crystal & symmetry & theory & result \\
\hline
NaFe2Mo3O12 & P-1 & r²SCAN+U & maximum on-site magnetic moment 4.02 Bohr magnetons; μ_0M_s 0.00 T; energy change from FM to the most stable non-FM ordering -2 meV per magnetic atom \\
manganese tellurite & No. 62 & r²SCAN+U & maximum on-site magnetic moment 4.26 Bohr magnetons; μ_0M_s 0.00 T; energy change from FM to the most stable non-FM ordering -18 meV per magnetic atom \\
Sn$_3$Ce & No. 221 & DFT (r2SCAN) & maximum on-site magnetic moment 0.98 Bohr magnetons; abs(P(E$_F$)) 0.0 % \\
brownmillerite-type Cr$_2$Ca$_2$O$_5$ & - & DFT (r2SCAN) & maximum on-site magnetic moment 2.30 Bohr magnetons; μ_0M_s 0.00 T; energy change from FM to the most stable non-FM ordering -50 meV per magnetic atom \\
ReRbF$_6$ & No. 166 & DFT (r2SCAN) & maximum on-site magnetic moment 0.91 Bohr magnetons; μ_0M_s 0.18 T; energy change from FM to the most stable non-FM ordering 0.0 meV per magnetic atom \\
Y12Pd2Cd3 & I4/mmm & DFT (r2SCAN) & maximum on-site magnetic moment 0.09 Bohr magnetons; μ_0M_s 0.04 T; abs(P(E$_F$)) 12 %; energy change from FM to the most stable non-FM ordering 8 meV per magnetic atom \\
LiMn3O6 & P1 & r²SCAN+U & maximum on-site magnetic moment 3.32 Bohr magnetons; μ_0M_s 0.00 T; energy change from FM to the most stable non-FM ordering -4 meV per magnetic atom \\
ZnCo$_4$GdSi$_3$ & No. 107 & DFT (r2SCAN) & maximum on-site magnetic moment 7.07 Bohr magnetons; μ_0M_s 0.00 T; abs(P(E$_F$)) 0.0 %; energy change from FM to the most stable non-FM ordering -8.4 meV per magnetic atom \\